Compound, Case, Functional, Remark, Hf 4f7/2 binding energy shift relative to the substrate peak [eV], Initial-state Hf 4f7/2 chemical shift referenced to the substrate signal [eV], Final-state component of the Hf 4f7/2 CLS (referenced to the substrate line) [eV]
amorphous HfO2 with 6.7 F per nm², "surface Hf atom (bonded to 4 O and 2 F, and to F of the adsorbate; 3.3 Å below the adsorbate-free surface's top heavy atom) beside intact adsorbed MoF6, coverage 0.84 per nm²", r2SCAN ΔSCF on r2SCAN+rVV10 geometries, "its lab check passed, but had no case like this; one small patch, and a learned potential made the glass; the surface is metastable, as it has a lower form; a bond of the surface opens; less sure for a transition metal in a compound", 0.81, 0.59, 0.22